Computed values

LDA predicts that Y4AsPS3 [P-6m2] has a formation energy per atom of -1.7 eV per atom.

PBEsol gives HfZrN2 [C2/m] an electronic DOS in a window of about ±0.4 eV centered on the Fermi energy of 0.311 states/eV per atom.

PBE gives a (100)-oriented InGa2As3 surface [Imm2] (8.1 Å film) (remark: doubtful: it includes the strain energy of another functional's geometry) a surface formation energy of 0.5 J m⁻².

optB88-vdW predicts that the (010) surface of WMoC [Pna21] (6.1 Å film) has an E_vac − EF of 4.4 eV.

PBEsol predicts that a (11-20)-oriented TiTaC surface [P3m1] (7.6 Å film) has a mean nearest-neighbour (NN) spacing of 2.067 Å, a distance between the top and bottom atomic planes of the slab of 5.988 Å and a minimum atomic pair distance r_min of 2.022 Å.

PBEsol gives Mg6Te5Se [P31m] a theoretical density of 3.724 g cm⁻³, a mean nearest-neighbour (NN) spacing of 2.699 Å, a length of lattice vector a of 7.800 Å, a c-axis lattice parameter of 7.303 Å, an average distance from Te to its 4 nearest neighbors of 2.786 Å and an average distance from Se to its 4 nearest neighbors of 2.591 Å.

PBEsol predicts that 2H-GeC has a static k value of 11.

PBEsol gives a (111)-oriented bcc W surface (10.0 Å film) a mean nearest-neighbour (NN) spacing of 2.589 Å, a distance between the top and bottom atomic planes of the slab of 8.556 Å and a minimum atomic pair distance r_min of 2.475 Å.

PBEsol predicts that a (010)-oriented Mg2HgZnSe4 surface [Cm] (6.3 Å film) has an electron affinity of 3.9 eV.

PBE gives a Cl_{Se} center in a sheet of GeSe (under -1% of biaxial strain in its plane, 1 in 16) a ΔE_sub of 0.6 eV.

MS2 gives HfZr2In3C6 [Pm] (remark: doubtful: it includes the strain energy of another functional's geometry) a formation energy per atom of 0.4 eV per atom.

PBEsol predicts that a (010)-oriented CoPtAl2 surface [Pmc21] (10.3 Å film) has a mean nearest-neighbour (NN) spacing of 2.415 Å, a distance between the top and bottom atomic planes of the slab of 9.002 Å and a minimum atomic pair distance r_min of 2.347 Å.

PBE+D3(BJ) gives a 2D sheet of GeCrTe3 [R-3] (2 layers) a theoretical band gap of 0.3 eV. Experiment gives bulk GeCrTe3 (R-3) a band gap of 0.6 eV (indirect, approximate).

SevenNet-l3i5 (machine-learned potential) gives a Ga_{Si} center in VSiC2 [P3m1] (1 in 9) a ΔE_sub of 1.2 eV.

PBEsol gives a 2D sheet of Nb4S4Te3Se a mean nearest-neighbour (NN) spacing of 2.539 Å, a geometric thickness (center to center of the outermost atoms) of 3.873 Å, a length of lattice vector a of 6.653 Å, a b of 12.00 Å, an average distance from Se to its 3 nearest neighbors of 2.589 Å and an average distance from Te to its 3 nearest neighbors of 2.828 Å.

PBEsol predicts that a (010)-oriented Al5P3As2 surface [Imm2] (9.8 Å film) has a surface formation energy of 0.8 J m⁻².

PBE+D3(BJ) gives a neutral V_{Se} center (site 4 of 4) in Ta3NbSe8 [P-6m2] (36-atom cell) a mean outward relaxation of the nearest neighbours around the defect of 0.253 Å and a maximum host-atom displacement of 0.547 Å.

PET-OMat-S (machine-learned potential) gives a (010)-oriented PtPdGeSi surface [P21/m] (3.6 Å film) a surface formation energy of 0.9 J m⁻².

MACE-MPA-0+D3(BJ) (machine-learned potential) predicts that a neutral Te vacancy (site 2 of 2) in Cd2SeTe [R3m] (32-atom cell, from the pure elements) has a defect formation enthalpy ΔHf of 2.3 eV.

vdW-DF gives a (001)-oriented Ni3Sn2Bi2 surface [C2/m] (15.7 Å film) (remark: doubtful: it includes the strain energy of another functional's geometry) a surface formation energy of 0.7 J m⁻².

PET-MAD-S 1.6 (machine-learned potential) predicts that an In_{Sb} center in Nb6BiSb [Pm-3] (1 in 4) has a ΔE_sub of 1.1 eV.

PBE+D3(BJ) predicts that Al3In2As3Sb2 [Cm] (remark: doubtful: it includes the strain energy of another functional's geometry) has a mixing energy relative to In5As3Sb2 and Al5As3Sb2 in the Cm structure of 12.19 meV per atom.

mBJ predicts that 4H-ZnS [P63mc] has a theoretical maximum gap around the Fermi energy of 3.848 eV and a theoretical energy separation between the highest filled and lowest empty states of 3.848 eV. In experiments on ZnS (P63mc), the band gap is 3.85 eV (4H).

PBE gives a sheet of TiSnSe2S2 an electronic DOS in a window of about ±0.4 eV centered on the Fermi energy of 0.262 states/eV per atom and a ΔE_mix vs. isostructural 2D TiSnS4 and 2D TiSnSe4 of 0.345 meV per atom.